First-principles data

r²SCAN gives Ba2CaBi2 [P-3m1] an atomic volume of 43.4 A^3/atom. mTASK predicts that MoCs₂OBr₅ [No. 107] has a hole eff. mass (directional harmonic avg.) of 3.244 m0 and a maximum local spin moment of 1.042 Bohr magnetons. GGA-PBEsol predicts that ScZrO [P4/nmm] has a resistivity ρ at 300 K of 44.9 uOhm cm. HSE gives MoGeSi [No. 65] a calculated E_gap of 0.00 eV. DD-PBE0 gives SnTi₂PbO₆ [No. 38] ((001) in-plane biaxial strain of +3.6%) a calculated E_gap of 2.21 eV. r²SCAN gives rhombohedral LAO ((0001) biaxial strain, ε_∥ = -4.5%, ε_⊥ = 0) a static dielectric constant of 20.6. In the lab, unstrained LaAlO3 (pseudocubic, R-3c) shows a static permittivity of 24. PET-OMat-S (machine-learned potential) predicts that SnCu₃ [No. 221] has a maximum zone-centre vibrational frequency of the computational cell of 202.5 1/cm. GGA-PBEsol gives HfSnO4 [I-4m2] (+1.6% biaxial strain in the (110) plane) a lowest q = 0 optical phonon frequency ν_opt (minus sign if imaginary) of 122.4 1/cm, a Tr(κ_L)/3 at room temperature of 18.01 W/(m K), a κ_L perpendicular to c at room temperature of 21.89 W/(m K), a κ_L along the c axis at room temperature of 10.26 W/(m K) and a direction-averaged lattice contribution to the thermal conductivity at room temperature with every element isotopically pure of 18.22 W/(m K). GGA-PBEsol gives In₂CsRbSe₄ [No. 187] an atomic volume of 29.0 A^3/atom. HSE predicts that CdMg₂ [No. 15] has an atomic volume of 21.8 A^3/atom. r²SCAN gives PtNb [No. 129] (lattice fixed to that of WPt) a resistivity ρ at 300 K of 11.1 uOhm cm. RPA@r²SCAN predicts that AuWTi [No. 164] has an E_form of -0.03 eV per atom.